With DFT-r2SCAN, we obtain for antipolar orthorhombic (Pbca) HfO2 with La on 6.25% of the cation sites and compensating vacancies on 1.56% of the O sites (clamped to the polar phase's (111) plane at -3% biaxial strain, in its own lowest orientation, one quasi-random Hf30La2O63 cell) (remark: not checked against measurements) a calculated band-gap energy (counting any defect levels) of 3.95 eV.

With rev-vdW-DF2 with spin-orbit coupling, we obtain for a bilayer of H-WSTe (S-W-Te from the bottom) in AbA BaB stacking (sites lettered from the bottom, anions in capitals) (remark: not checked against measurements; rough, as the gap is nearly or fully closed; a negative gap means that bands overlap) a calculated band-gap energy of -0.01 eV.

Calculations on Sc/V co-substituted HfO2 (monoclinic, P21/c) with cation fractions of 6.25% and 6.25%, respectively (stress-free, one quasi-random Hf28Sc2V2O64 cell) with DFT-PBEsol (remark: not checked against measurements) yield a calculated band-gap energy (counting any defect levels) of 1.68 eV.

With HSE06 on r²SCAN+rVV10 geometries, we obtain for GaN:In (16.7 cat%), layered hexagonal structure with the layers fixed flat (clamped to the wurtzite phase's (0001) plane at +3% biaxial strain, one quasi-random Ga40In8N48 cell) (remark: this method missed its lab check) a calculated band-gap energy (counting any defect levels) of 2.39 eV.

With HSE06 on r²SCAN+rVV10 geometries, we obtain for a bilayer of H-WSeTe (Te-W-Se from the bottom) on H-WSeTe (Se-W-Te from the bottom) in AbA BaB stacking (sites lettered from the bottom, anions in capitals) (remark: not checked against measurements) a calculated band-gap energy of 1.63 eV.

With DFT-r2SCAN, we obtain for the P21/c monoclinic phase of ZrO2 with C dopants at 3.12% of anion sites and charge-neutralizing O vacancies at 3.12% of sites (stress-free, Zr32C2O60 cell) (remark: not checked against measurements) a calculated band-gap energy (counting any defect levels) of 2.68 eV.

Calculations on rock salt AlN with Be on 25% of the cation sites and Si on 25% of the cation sites (stress-free, one quasi-random Al24Be12Si12N48 cell) with DFT-PBEsol (remark: the same calculation in HSE06 missed its lab check) yield a calculated band-gap energy (counting any defect levels) of 3.48 eV.

With DFT-PBEsol, we obtain for perovskite (BaZrO3)_8 containing 1 Zr-site Al and 1 O-site F (lowest arrangement found, stress-free, space group P4) (remark: not checked against measurements; its symmetry isn't settled) a calculated band-gap energy of 3.07 eV.

Calculations on Sr/W co-substituted ZrO2 (monoclinic, P21/c) with cation fractions of 6.25% and 6.25%, respectively (stress-free, one quasi-random Zr28Sr2W2O64 cell) with DFT-r2SCAN (remark: not checked against measurements) yield a calculated band-gap energy (counting any defect levels) of 2.91 eV.

Calculations on hexagonal wurtzite Al0.75Sc0.25N with a cation-site Hf fraction of 4.17% and an anion-site C fraction of 4.17% (stress-free, one quasi-random Al34Sc12Hf2C2N46 cell, lowest unconstrained path found for polarization reversal in 48 formula units) with HSE06 on r²SCAN+rVV10 geometries yield a calculated band-gap energy (at the transition state) of 3.73 eV.

Calculations on a superlattice of alternating (111) layers of rock-salt MgO and ZnO (1 and 1 cation planes in turn, stress-free, space group R-3m) with r²SCAN+rVV10 (remark: not checked against measurements) yield a calculated band-gap energy of 3.40 eV.

With HSE06 on r²SCAN+rVV10 geometries, we obtain for polar Pca2₁ ZrO2 containing Ca on 6.25% of cation sites together with compensating O-site vacancies on 3.12% of O sites ((001) film at 0% biaxial strain, one quasi-random Zr30Ca2O62 cell, uniform polarization reversal with oxygen crossing the cation planes, through Pbcm) (remark: the polar phase is strongly distorted) a calculated band-gap energy (at the transition state) of 4.77 eV.

Calculations on tetragonal (P42/nmc) HfO2 with Y on 6.25% of the cation sites and W on 3.12% of the cation sites (stress-free, one quasi-random Hf29Y2WO64 cell) with DFT-HSE06 (remark: not checked against measurements; the tetragonal cell is distorted, and is tetragonal only on average) yield a calculated band-gap energy (counting any defect levels) of 4.50 eV.

With HSE06 on r²SCAN+rVV10 geometries, we obtain for HfO2 in the tetragonal P42/nmc structure with Nd replacing 6.25% of the cations, charge-balanced by vacancies on 1.56% of the O sites (clamped to the polar phase's (111) plane at 0% biaxial strain, in its own lowest orientation, one quasi-random Hf30Nd2O63 cell) (remark: not checked against measurements; the tetragonal cell is distorted, and is tetragonal only on average; 4f levels left out) a calculated band-gap energy (counting any defect levels) of 5.87 eV.

With HSE06 on r²SCAN+rVV10 geometries, we obtain for wurtzite ZnS with Mg on 4.17% of the cation sites (stress-free, one quasi-random Zn46Mg2S48 cell, lowest unconstrained path found for polarization reversal in 48 formula units) a calculated band-gap energy (at the transition state) of 3.50 eV.

With HSE06 on r²SCAN+rVV10 geometries, we obtain for antipolar orthorhombic (Pbca) Hf0.5Zr0.5O2 doped with 3.12 cat.% Sr, charge-compensated by oxygen vacancies on 1.56% of the O sites (clamped to the polar phase's (111) plane at +3% biaxial strain, in its own lowest orientation, one quasi-random Zr16Hf15SrO63 cell) (remark: not checked against measurements) a calculated band-gap energy (counting any defect levels) of 5.38 eV.

With r²SCAN+rVV10, we obtain for a parallel bilayer of GaSe-type AlSe on HfSe2 in AbC BccB stacking (sites lettered from the bottom, anions in capitals, strained to a common lattice) (remark: not checked against measurements) a calculated band-gap energy of 0.92 eV.

Calculations on polar orthorhombic (Pca21) HfO2 with La on 12.5% of the cation sites and compensating vacancies on 3.12% of the O sites ((001) film at +2% biaxial strain, one quasi-random Hf28La4O62 cell) with r²SCAN+rVV10 (remark: not checked against measurements; the polar phase is strongly distorted) yield a calculated band-gap energy (counting any defect levels) of 4.26 eV.

Calculations on ZnO:Ca (25 cat%), layered hexagonal structure with the layers fixed flat (clamped to the wurtzite phase's (0001) plane at +3% biaxial strain, one quasi-random Zn36Ca12O48 cell) with HSE06 on r²SCAN+rVV10 geometries (remark: this method missed its lab check) yield a calculated band-gap energy (counting any defect levels) of 3.26 eV.

With HSE06 on r²SCAN+rVV10 geometries, we obtain for polar orthorhombic (Pca21) Hf0.5Zr0.5O2 with Er on 6.25% of the cation sites and compensating vacancies on 1.56% of the O sites ((001) film at -2% biaxial strain, one quasi-random Hf15Zr15Er2O63 cell, uniform polarization reversal with oxygen crossing the cation planes, through Pbcm) (remark: 4f levels left out) a calculated band-gap energy (at the transition state) of 4.66 eV.

Calculations on polar Pca2₁ HfO2 containing Er on 6.25% of cation sites together with compensating O-site vacancies on 1.56% of O sites (clamped to the polar phase's (001) plane at -2% biaxial strain, in its own lowest orientation, one quasi-random Hf30Er2O63 cell) with HSE06 on r²SCAN+rVV10 geometries (remark: not checked against measurements; 4f levels left out) yield a calculated band-gap energy (counting any defect levels) of 4.97 eV.

With HSE06 on r²SCAN+rVV10 geometries, we obtain for TiO2:Sc,Sb (α-PbO2 type, 1 Sc_Ti + 1 Sb_Ti per 16 f.u.) (lowest arrangement found, stress-free, space group P1) (remark: not checked against measurements; the α-PbO2-type cell's phonons weren't tested) a calculated band-gap energy of 4.08 eV.

Calculations on a vdW heterojunction of 1L MgCl2 on 1L HfS2 with antiparallel AbC-BaC stacking order (sites lettered from the bottom, anions in capitals, strained to a common lattice) with rev-vdW-DF2 (remark: not checked against measurements) yield a calculated band-gap energy of 1.19 eV.

With DFT-HSE06, we obtain for La/Mo co-doped tetragonal ZrO2 (P42/nmc) with 12.5% La and 6.25% Mo on the cation sites (stress-free, one quasi-random Zr26La4Mo2O64 cell) (remark: not checked against measurements; the tetragonal cell is distorted, and is tetragonal only on average) a calculated band-gap energy (counting any defect levels) of 3.94 eV.